First-principles data

unsupported (001) nanosheet comprising 6 cationic layers of orthorhombic Pca21-Hf0.5Zr0.5O2, polar c axis, alternating Hf and Zr planes, 1 HCl adsorbed on each surface per 26 Å² cell, surfaces labeled by the as-cut polarization
functional: r2SCAN+rVV10
remark: not checked against measurements; the film left that phase as it relaxed, and what it became depends on the search
mean M–(μ_3-O) bond distance on the face with negative bound charge: 2.06 angstrom
average Bader charge of O bonded to 3 cations at the negative polar face: -1.28 e

slab model of the tetragonal ZrO2 (100) surface (P42/nmc, free-standing, 8 cation layers), Miller indices based on a 3.6 × 3.6 × 5.2 Å unit cell, each surface carrying 3 extra O in peroxide form per 37 Å² cell
functional: r2SCAN+rVV10
remark: not checked against measurements; it may have no barrier to the lower form; only metastable
⟨M–O⟩ bond length of 3-coordinated O at the lower-vacuum-level termination: 2.08 angstrom
mean net Bader charge of O with 3 nearest-neighbor cations at the face with the lower E_vac: -1.29 e
mean bond length of peroxide O bound to 1 cation (at the face with the lower vacuum level): 2.04 Å
mean Bader charge of peroxide O bound to 1 cation (at the face with the lower vacuum level): -0.56 e
mean bond length of peroxide O bound to 2 cations (at the face with the lower vacuum level): 2.21 Å
mean Bader charge of peroxide O bound to 2 cations (at the face with the lower vacuum level): -0.66 e